First-principles data

Formula	Space group	Case	Functional	Remark	Result
amorphous form of InGaZnO$_4$	-	Zn atom (with a share of the trapped electrons; neighbours O at 2.03, 2.03 and 2.30 Å; nearest metal Ga at 2.55 Å; 5.51 Å from the defect) at interstitial H (charge -1; as a hydroxyl; nearest metals Zn at 2.5 Å, Zn at 2.5 Å, Ga at 2.7 Å, In at 2.9 Å and Ga at 3.0 Å)	r2SCAN meta-GGA	not checked against measurements; a learned potential made the glass; it may ionize in a larger cell; metals trap two of the electrons, and in HSE06 such forms are almost never as stable as charge +1; without the cell's charged background, about 0.2 eV higher per unit of positive charge; with the core hole its sign may differ	initial-state Zn 1s binding-energy shift (relative to its element's mean in the defect-free film) 0.52 eV; initial-state Zn 1s binding-energy shift (relative to the same atom without the defect) -0.22 eV
freestanding rutile-type TiO$_2$ (P42/mnm) nanosheet with (110) faces and a thickness of 4 cation layers	-	2×1 cell, with 2 × (O replaced by 2 F) on each face per 38 Å² cell	r²SCAN+rVV10	not checked against measurements	change from the bulk in the spacing between cation layers 1 and 2 (counted from the surface, mean of both faces) 2.3 %; change from the bulk in the spacing between cation layers 2 and 3 (counted from the surface, mean of both faces) -0.3 %
wurtzite AlN	P63mc	N on Al's site, charge +2, atom: N with 4 N at 1.57 to 1.58 Å, part of the defect	r2SCAN meta-GGA	-	Bader charge of N (ground state) 0.14 e; change in the Bader charge of N (from the perfect crystal) 2.54 e
OH-terminated amorphous HfO$_2$ (6.7 OH nm⁻²)	-	reaction Ru(tmm)(CO)3 → Ru(tmm)(CO)2* + CO (Ru(tmm)(CO)3 = tricarbonyl(trimethylenemethane)ruthenium) at a full inhibitor layer of trimethoxy(propyl)silane (bound by Si(nPr)(OMe)3 + H* → SiC5H13O2* + CH4O; 2.5 per nm²), less one molecule per cell,, simulation cell cross-section 1.19 nm²	ωB97M-V//r²SCAN+rVV10	not checked against measurements; one patch of a glass that a learned potential made	transition-state energy (relative to the separated reactants) 0.98 eV; activation barrier (from the adsorbed state) 1.71 eV; shift of the transition-state energy by the inhibitor (inhibited less uninhibited surface, each at its best site) 0.27 eV; reaction energy (from the separated reactants to the adsorbed products) 0.77 eV; reaction energy (from the separated reactants to the separated products) 0.90 eV